## cubic AlAs (110)/trigonal BaMg2Bi2 (10-11) interface
r2SCAN+rVV10 results
work of separation: 0.584 J/m²
shortest distance across: 2.58 Å
interface dipole: 1.13 eV

## face-centered cubic Al (100)/orthorhombic CaZrO3 (010) interface
r2SCAN+rVV10 results
shortest distance across: 1.85 Å
interface dipole: 1.59 eV

## body-centered cubic Li (110)/α-Ti2Se (010) interface, coincidence cell 3
r2SCAN+rVV10 results
work of separation: 1.55 J/m²
shortest distance across: 2.47 Å

## zircon-type TaBO4 (100)/cubic HfO2 (111) interface
r2SCAN+rVV10 results
work of separation: 1.41 J/m²
shortest distance across: 1.92 Å
interface dipole: 1.31 eV

## rhombohedral GeTe (11-20)/rhombohedral Al4C3 (0001) interface
r2SCAN+rVV10 with HSE06 band edges results
valence offset (film less substrate): 0.725 eV
conduction offset (film less substrate): -0.713 eV

## SnSe (100) (Pnma)/rhombohedral TlErS2 (0001) interface
r2SCAN+rVV10 with HSE06 band edges results
remark: 4f levels left out
valence offset (film less substrate): -0.535 eV
conduction offset (film less substrate): -1.36 eV

## Pt on amorphous SiO2
r2SCAN with HSE06 band edges results
remark: a learned potential made the glass; doubtful
hole barrier: 4.12 eV

## monoclinic SrAl4O7 (001)/cubic C (100) interface
r2SCAN+rVV10 results
shortest distance across: 1.25 Å

## hexagonal ZrTi2W2AlC4 (space group P63/mmc, no. 194), (10-10) surface
r²SCAN results
surface energy: 2.47 J/m2

## monoclinic VW3B2 (space group Cm, no. 8)
r²SCAN results
formation energy: -0.40 eV/atom

## face-centered cubic Al (110)/cubic BP (110) interface
r2SCAN+rVV10 results
remark: this method failed a lab check: work of separation
work of separation: 1.69 J/m²

## tetragonal Ca2TbMgMn3As3O3 (space group P4/nmm, no. 129)
r²SCAN results
density: 5.40 g/cm³
energy above competing phases: 38 meV/atom

## hexagonal TaB2 (0001) deposited on hexagonal GaN (10-10)
r2SCAN+rVV10 with HSE06 band edges results
remark: this method failed a lab check: a barrier's change between two metals on one substrate
electron barrier: 1.02 eV
hole barrier: 2.18 eV

## I4/mmm In(101) on Fm-3m Li2S(111)
r2SCAN+rVV10 results
remark: this method failed a lab check: work of separation
work of separation: 0.386 J/m²

## monoclinic Ca4PbTi3O12 (space group P21, no. 4)
r²SCAN results
net magnetic moment: 0.00 μB/atom

## cubic PbF2 (111)/cubic Si (111) interface
r2SCAN+rVV10 results
shortest distance across: 1.67 Å